First-principles data

GaEt3 adsorbed on Si(100)-(2×1), with one H on each dimer atom, coverage 0.85 per nm², intact by ωB97M-V//r2SCAN+rVV10 (remark: not checked against measurements) -> electronic adsorption energy ΔE$_{ads}$, exothermic negative -0.72 eV
P(OEt)3 adsorbed on α-cristobalite SiO2(101) with 4.9 single silanols per nm², undissociated, 0.61 molecules/nm² by r2SCAN+rVV10 (remark: this method missed its lab check) -> electronic adsorption energy ΔE$_{ads}$, exothermic negative -1.04 eV
SiCl$_4$ on β-Si$_3$N$_4$(0001) with 6.0 H atoms bonded to surface Si and 6.0 NH groups per nm², undissociated, 0.67 molecules/nm² by rev-vdW-DF2//r2SCAN+rVV10 (remark: not checked against measurements) -> electronic adsorption energy ΔE$_{ads}$, exothermic negative -0.35 eV
Al(tBu)3 adsorbed on bare Cu(111), undissociated, 0.67 molecules/nm² by r2SCAN+rVV10 (remark: this method missed its lab check) -> electronic adsorption energy ΔE$_{ads}$, exothermic negative -1.18 eV
RuCpEt(CO)2 adsorbed on hydroxylated monoclinic ZrO2(-111), with 4.5 bridging OH per nm², undissociated, 0.75 molecules/nm² by ωB97M-V//r2SCAN+rVV10 (remark: not checked against measurements) -> electronic adsorption energy ΔE$_{ads}$, exothermic negative -1.00 eV
AsH$_3$/Cu$_2$O(111) adsorption system with a bare substrate, undissociated, 0.81 molecules/nm² by ωB97M-V//r2SCAN+rVV10 (remark: not checked against measurements; distant slab atoms move, so it may depend on the cell's size; the surface is metastable, as it has a lower form) -> electronic adsorption energy ΔE$_{ads}$, exothermic negative -1.40 eV
SiH$_3$OC(CH$_3$)(CHC(CH$_3$)(O)) adsorbed on the silicon-terminated (011) surface of IrSi (indexed with b < a < c) by r2SCAN+rVV10//rev-vdW-DF2 (remark: the same calculation in rev-vdW-DF2 missed its lab check; a lower, chelated state may have been missed) -> adsorbate binding energy (negative = attractive) -2.21 eV, ΔE$_f$ [CH$_4$(g)/H$_2$O(g)/SiH$_4$(g)/H$_2$(g) reference] 3.63 eV
NH$_3$ adsorbed on the Al/Ni-terminated NiAl(110) surface by RPBE//rev-vdW-DF2 (remark: the same calculation in rev-vdW-DF2 missed its lab check) -> adsorbate binding energy (negative = attractive) -0.48 eV